Simulation summary

Q: What does r2SCAN give for orthorhombic Sr2NiSi3 (Pmm2)?
A: The volume is 22.2 Å³ per atom.

Q: What does r2SCAN give for orthorhombic MoNi4Pt3 (Immm)?
A: The net magnetic moment is 0.39 μB per atom.